Calculated properties

At the RPBE level, substitutional Zn on the Al site at the Σ3 (112)[1-10] symmetric tilt grain boundary of CsCl-type RuAl (1 solute atom per 0.87 nm²) (remark: not checked against measurements) shows a lowest segregation energy, referenced to a substitutional site in bulk RuAl (negative values favour segregation) of -0.28 eV.